First-principles data

compound, case, theory, remark, "shortest interfacial F–Mo bond, adsorbate F to surface Mo [Å]"
F atom adsorbed on Mo(110) at a F precoverage of 10.7 nm⁻², slab area 1.12 × 10⁻¹⁴ cm² per cell, rev-vdW-DF2, "the layer rearranges into a higher form than its reference, and a lower one may exist; the layer has a lower arrangement that the search missed", 2.12